Ta2W2CN3 (space group #8), on the lattice of Ta2Nb2CN3 / LAK / DOS within ~0.2 eV of EF: 0.437 states/eV per atom
MnCo4Ni3 (space group P-4m2), -3% biaxial strain in the (100) plane / DFT-PBEsol / c-axis lattice parameter: 6.697 Å / density: 9.404 g cm⁻³ / mean nearest-neighbor separation: 2.365 Å / minimum first-shell distance around Mn: 2.404 Å / maximum distance from Mn to its first-shell neighbors: 2.515 Å / out-of-plane strain normal to (100): 3.245 %
ZrAlFe4 (space group #51), spins ferromagnetic / DFT-PBEsol / calculated E_gap: 0.00 eV
Bi2Te3 (space group R-3m) / PBE+D3 / E_form: -0.24 eV atom⁻¹; vs lab value: formation enthalpy = -77.4 kJ/mol, or -0.16 eV/atom (298 K)
TiNbC2 (space group #123) / DFT (r2SCAN) / DOS within ~0.2 eV of EF: 0.310 states/eV per atom / Fermi-surface average of vF: 6.557 10⁵ m/s
HgSnN2 (space group #187) / DFT (LDA) (remark: doubtful: it includes the strain energy of another functional's geometry) / E_form: 0.92 eV atom⁻¹
ScInAl2O6 (space group R3), +1% biaxial strain in the (11-20) plane / MACE-MPA-0 (machine-learned potential) (remark: without LO-TO splitting) / maximum zone-center phonon frequency (no LO-TO splitting): 656 cm^-1
Ge9Si (space group #160), -3.6% biaxial strain in the (0001) plane / GFN1-xTB (tight binding) / strain energy Es: 28.79 meV per atom / direction-averaged in-plane stress σip (positive for tension): -5.414 GPa
LaRuSi (space group #129) / SevenNet-0 (machine-learned potential) (remark: without LO-TO splitting) / maximum zone-center phonon frequency (no LO-TO splitting): 301 cm^-1
hexagonal Ta2N (space group #162) / DFT-PBEsol / DOS within ~0.2 eV of EF: 0.357 states/eV per atom
AlB3P4 (space group P-43m), +0.5% uniaxial strain along [111] / GW (G₀W₀@PBEsol) / calculated E_gap: 1.50 eV
Tl2CO3 (space group #12) / HSE06@PBE / calculated E_gap: 3.72 eV